[PET-OMat-S (machine-learned potential)] rhombohedral Ru1 Ta2 W4 in R-3m: elastic constant C44 = 120.2 GPa, Poisson's ratio (Hill average) = 0.310, longitudinal speed of sound in a polycrystal = 4.904 km/s, transverse speed of sound in a polycrystal = 2.571 km/s, elastic Debye temperature = 337.1 K
[MACE-MPA-0 (machine-learned potential)] LiCu6Ge in P-6m2: elastic constant C44 = 26.16 GPa, Poisson's ratio (Hill average) = 0.376, longitudinal speed of sound in a polycrystal = 4.332 km/s, transverse speed of sound in a polycrystal = 1.933 km/s, elastic Debye temperature = 280.6 K